At the DFT-PBE level, AuBS<sub>2</sub> in #122 (keeping the AgBS<sub>2</sub> lattice) shows a computed band-gap energy of 1.30 eV.
According to DFT-r2SCAN, CaCdBiF in #129 has a computed band-gap energy of 0.64 eV.
According to PBEsol0, Lu<sub>2</sub>Ge<sub>2</sub>O<sub>5</sub> in #164 has a computed band-gap energy of 2.13 eV.
According to DFT-PBEsol, a freestanding sheet of Hf<sub>3</sub>Se<sub>5</sub>Te (uniaxial strain of +1.6% parallel to the shortest primitive vector) has a computed band-gap energy of 0.40 eV.
At the DFT-PBE level, LaBiGa<sub>2</sub>O<sub>6</sub> in #164 (keeping the LaBiAl<sub>2</sub>O<sub>6</sub> lattice) shows a computed band-gap energy of 2.15 eV.
At the HSE06@PBE level, GeSiN2O in Cm (-1.5% biaxial strain in the (001) plane) shows a computed band-gap energy of 5.55 eV.
At the HSE06@PBE level, Li2HgGeO4 in C2221 (uniaxially strained by -1.5% along [010]) shows a computed band-gap energy of 3.04 eV.
According to DFT-PBEsol, BaSrF<sub>2</sub>Cl<sub>2</sub> in #166 has a computed band-gap energy of 3.82 eV.
At the DFT-r2SCAN level, AsTaO<sub>4</sub> in #52 shows a computed band-gap energy of 3.35 eV.
At the GLLB-SC level, Ga<sub>7</sub>BAs<sub>8</sub> in #6 shows a computed band-gap energy of 0.84 eV.
At the PBE0@PBE level, MgPbGe<sub>2</sub>N<sub>4</sub> in #8 (pressurized to 8 GPa) shows a computed band-gap energy of 2.50 eV.
According to DFT-PBEsol, SiP2O7 in P63/m (started as P63/m) has a computed band-gap energy of 6.00 eV.
At the DFT-PBE level, CuPt-ordered GaAlAs<sub>2</sub> in #160 shows a computed band-gap energy of 0.84 eV.
At the WC level, SrHfSb<sub>2</sub>Se<sub>2</sub> in #99 shows a computed band-gap energy of 0.00 eV.
At the MS2 level, a freestanding sheet of ReMoO<sub>6</sub> shows a computed band-gap energy of 0.00 eV.
According to DFT-PBE, Au<sub>4</sub>In<sub>7</sub>Sb in #38 has a computed band-gap energy of 0.00 eV.